Computed values

r2SCAN ΔSCF on r2SCAN+rVV10 geometries run on Ge(100)-(2×1) with every dimer capped by one SH and one H, the SH groups aligned on one side of the row, surface S atom (bonded to Ge, and to Mo of the adsorbate; 0.1 Å above the adsorbate-free surface's top heavy atom) beside the adsorbed product of the step S-H* + MoO2Cl2 → S-MoO2Cl* + HCl, coverage = 0.78/nm2 (remark: its lab check passed, but had no case like this; the product may have lower forms; less sure, as electrons probably drifted into a level that the hole pulls down) finished: S 2p3/2 core ionization energy (relative to the vacuum level of the surface with no adsorbate, calibrated using one experimental peak) = 167.03 eV
HSE06 ΔSCF on r2SCAN+rVV10 geometries run on hydroxylated rutile SnO₂(110) with surface densities of 4.7 terminal and 4.7 bridging OH per nm², S atom (in SH; bonded to H, and to Sn of the surface; accepting 2 H bonds from O, donating an H bond to O) of the adsorbed product of the step OH* + H2S → SH* + H2O, coverage = 0.78/nm2 (remark: its lab check passed, but had no case like this; the product may have lower forms) finished: S 2p3/2 core ionization energy (relative to the vacuum level of the surface with no adsorbate, calibrated using one experimental peak) = 167.43 eV
r2SCAN ΔSCF on r2SCAN+rVV10 geometries run on fluorinated monoclinic HfO₂(1̄11) with a surface F density of 18.3 × 10¹⁴ cm⁻², S atom (bonded to H and C, and to Hf of the surface) of intact adsorbed MeSH, coverage = 0.76/nm2 (remark: its lab check passed, but had no case like this; the surface is metastable, as it has a lower form; a bond of the surface opens) finished: S 2p3/2 core ionization energy (relative to the vacuum level of the surface with no adsorbate, calibrated using one experimental peak) = 170.04 eV
RPBE ΔSCF on r2SCAN+rVV10 geometries run on clean Mo(110) surface, S atom (bonded to 4 Mo of the surface) of adsorbed atomic S, coverage = 0.89/nm2 finished: S 2p3/2 binding energy (referenced to the Fermi level, calibrated to one measured line) = 161.71 eV